DFT results

At the HSE06 hybrid DFT level, Rb2MnF5 (space group P4/mmm, no. 123) (with the lattice vectors of Cs2MnF5) shows a theoretical electronic band gap of 3.2 eV.
At the HSE06 hybrid DFT level, CoIr2In3 (space group P-3m1) (remark: doubtful: it includes the strain energy of another functional's geometry) shows a formation energy of -0.2 eV atom⁻¹.
According to r2SCAN meta-GGA, Ca2RhZnO6 (space group C2/m, no. 12) (at 2.5 GPa) has a net spin moment of 0.3 μB per atom.
According to MACE-MPA-0 (machine-learned potential), TiIr2Al5 (space group I4/mmm, no. 139) has a formation energy of -0.6 eV atom⁻¹.
At the HSE06 hybrid DFT level, Ag2CdGeS3Te (space group P1, no. 1) shows a theoretical electronic band gap of 1.0 eV.
At the rVV10 level, C2Cl2FNS (space group P212121, no. 19) (biaxial ε∥ = +3.6%, (001) plane) shows an effective mass of electrons of 2.78 m₀.
Measurements on CoTiO3 (R-3) find a band gap of 2.25 eV. According to HSE06 hybrid DFT, ilmenite cobalt titanate (remark: not the ground state) has a theoretical electronic band gap of 3.4 eV.
According to HSE06 hybrid DFT, TaV5Rh2 (space group P-4m2, no. 115) (+2% biaxial strain parallel to (001), zero out-of-plane strain) (remark: doubtful: the average over energy may be far from the value at the Fermi level itself, and can even change the other way) has a DOS near EF (about ±0.2 eV) of 0.309 states/eV per atom.